Si (silicon) (Fd-3m, cubic), cleavage through a sheet of Ge on Si sites in the (111) plane, Ge at the cleaved surface after relaxation, Ge areal density 3.9 nm⁻², i.e. 1 per 2 in-plane primitive cells, uncharged cell, interlayer spacing 2.36 Å at the cut / DFT-r2SCAN / net Bader charge of germanium -0.20 e / closest Ge-Si contact 2.349 Å / signed perpendicular distance Δz of Ge above the outermost atom of the host 0.74 Å
Cl at the Σ3 (111)[1-10] symmetric tilt grain boundary of bcc W, lowest-energy interstitial site, one solute atom per 0.70 nm² / DFT-r2SCAN (remark: this method missed its lab check) / E_seg vs. substitutional solute in bulk W (E_seg < 0: segregation favored) -2.49 eV
a shorted capacitor of tetragonal (P4mm) PbZr0.5Ti0.5O3 (001) between TiC(001) electrodes, 16 cation planes thick, ending in (Zr,Ti)O2 below and PbO above, ordered alloy, rock-salt TiC strained to fit the film, abrupt single-domain model / TASK on r²SCAN+rVV10 geometries (remark: not checked against measurements; the electrode is strained by up to 7.7%; carriers spilled into the film in r2SCAN+rVV10, so barriers and fields reflect a pinned band edge, not the interface; such voltages were far off in lab checks, mostly with the wrong sign) / built-in potential Vbi (n-type Schottky barrier at the top electrode minus that at the bottom, at D = 0) 0.20 V
wurtzite AlN (P63mc), Be on Al's site next to Ge on Al's site, charge -1, spin 1/2, about Cs symmetry, nucleus: Al with 4 N at 1.86 to 1.90 Å, 3.16 Å from the atom with the most spin, mean of 2 alike / DD-PBE0 on HSE06 geometries (remark: this charge is never the stable one) / ²⁷Al quadrupolar coupling constant 1.83 MHz / atomic spin population (Voronoi partitioning) 0.011 electrons
monoclinic HfO2 (P21/c), W on Hf's site next to a vacancy of Hf, net spin 1 μB at charge +1 and 0 μB at charge 0, in a metastable form at charge 0 / HISS (remark: one charge is never the lowest (negative U); the host also self-traps holes; such barriers missed their lab check, and real ones can be far lower) / nonradiative hole capture barrier in the Marcus approximation, charge state 0 before capture 0.06 eV
MgO (magnesium oxide), H–F complex (H_i–F_O), charge +1, spin 1/2, about C3v symmetry, nucleus: Mg with 1 H at 2.00 Å and 6 O at 2.08 to 2.16 Å, 2.0 Å from the atom with the most spin / DD-PBE0 on HSE06 geometries (remark: this charge is never the stable one) / ²⁵Mg nuclear quadrupole coupling constant 0.55 MHz / atomic spin population (Voronoi partitioning) -0.006 electrons
zinc-blende GaP (F-43m), Hg on Ga's site, charge 0, spin 1/2, about Cs symmetry, nucleus: P with 4 Ga at 2.35 to 2.37 Å, 3.76 Å from the atom with the most spin / DD-PBE0 on HSE06 geometries (remark: probably depends on the cell's size; sensitive to the k-mesh) / atomic spin population (Voronoi partitioning) 0.027 electrons
indium solute at the Σ11[1-10](332) symmetrical tilt grain boundary in face-centered cubic copper, solute coverage of one atom per 1.20 nm² / DFT-r2SCAN (remark: only its sign was checked against measurements) / change in ideal work of separation per segregant atom, Rice-Wang thermodynamic model, segregant remaining at its as-fractured site (negative if embrittling) -0.53 eV / work of separation with solute minus that without, per area (solute not moved to another surface site after cleavage) -0.07 J/m2
In-Ga-Zn oxide (amorphous, 2:1:2 metal atomic ratio), Zn atom (bonded to 4 O; 3.02 Å from the defect) at interstitial H (charge -1; as a hydroxyl; nearest metals In at 2.7 Å, Zn at 2.7 Å, Zn at 2.7 Å, Ga at 2.9 Å and Zn at 3.0 Å) / DFT-r2SCAN (remark: not checked against measurements; a learned potential made the glass; metals trap two of the electrons, and in HSE06 such forms are almost never as stable as charge +1; includes a lasting rearrangement of the glass; without the cell's charged background, about 0.2 eV higher per unit of positive charge; with the core hole its sign may differ) / initial-state ΔBE(Zn 1s) vs. the Zn mean in the defect-free film -0.08 eV / change in the atom's initial-state Zn 1s binding energy on introducing the defect 0.14 eV
amorphous In-Zn oxide (In:Zn = 5:1), O atom (bonded to 4 In; 3.60 Å from the defect) at an O vacancy (charge 0; the missing O was bonded to 2 In and 1 Zn; nearest metals In at 1.2 Å, In at 2.1 Å, Zn at 2.2 Å, Zn at 3.1 Å and In at 3.4 Å) / DFT-r2SCAN (remark: not checked against measurements; a learned potential made the glass; with the core hole its sign may differ) / initial-state ΔBE(O 1s) vs. the O mean in the defect-free film 0.34 eV / change in the atom's initial-state O 1s binding energy on introducing the defect 0.03 eV
amorphous Ga-Zn-O with Ga:Zn = 1:1, O atom (bonded to 2 Ga and 2 Zn at 1.88 to 2.16 Å), undefected host, quenched structure no. 3 / LAK on r²SCAN geometries (remark: such values missed their lab check; a learned potential made the glass) / ¹⁷O quadrupole coupling C_Q (eQV_zz/h) 1.91 MHz
ZnO (zinc oxide), vanadium replacing Zn, defect charge +1, total spin 1, approximate point group C3v / DFT-HSE06 / net unpaired spin on all oxygen atoms combined 0.12 electrons / net unpaired spin on all vanadium atoms combined 1.85 electrons / net unpaired spin on all zinc atoms combined 0.03 electrons